{"formula": "ZnCd2Te3", "sg": "I-4m2, #119", "xc": "PET-MAD-S 1.6 (machine-learned potential)", "bulk modulus [GPa]": 41}
{"formula": "CdHg4Se5", "sg": "Imm2", "xc": "PBEsol", "bulk modulus [GPa]": 52}
{"formula": "Cu4Br3Cl", "sg": "Pm-3m, #221", "xc": "PBE", "bulk modulus [GPa]": 53}
{"formula": "AlCuAgPt", "sg": "Pmmm, #47", "xc": "EAM (force field)", "remark": "doubtful: it relaxed to a cell whose proportions differ from the given one's by over 8%", "bulk modulus [GPa]": 142}
{"formula": "PbGe2C3", "sg": "P3m1, #156", "xc": "PET-OMat-S (machine-learned potential)", "bulk modulus [GPa]": 131}
{"formula": "MoWN2", "sg": "Pmm2, #25", "xc": "PBE", "bulk modulus [GPa]": 355}
{"formula": "GaIn2N3", "sg": "P3m1, #156", "xc": "GFN1-xTB (tight binding)", "bulk modulus [GPa]": 83}
{"formula": "Al3Ga4As6P", "sg": "I-4m2, #119", "xc": "GFN1-xTB (tight binding)", "bulk modulus [GPa]": 60}
{"formula": "SiSn", "sg": "P-6m2", "xc": "PBEsol", "bulk modulus [GPa]": 62}
{"formula": "Sc2S2Se", "sg": "P-3m1", "xc": "PBE+D3(BJ)", "bulk modulus [GPa]": 28}
{"formula": "Ga2In2P3Sb", "sg": "Cm, #8", "xc": "SevenNet-l3i5 (machine-learned potential)", "bulk modulus [GPa]": 56}
{"formula": "Al3Li2La", "sg": "P6/mmm, #191", "xc": "PBEsol", "bulk modulus [GPa]": 57}